Calculated properties

Task: estimate the r2SCAN ΔSCF on r2SCAN+rVV10 geometries result for a surface Co atom (bonded to H and 9 Co, and to O of the adsorbate; 0.1 Å above the adsorbate-free surface's top heavy atom) beside the adsorbed product of the step OH* → O* + H* (earlier: OH is adsorbed alone) on bare Co(0001) (coverage 1.19 per nm²) (remark: its calibration, in a metal, may not carry over; the product may have lower forms; about the mean of a spin-split line).
Answer: Co 2p3/2 binding energy (referenced to the Fermi level, calibrated to one measured line) 778.43 eV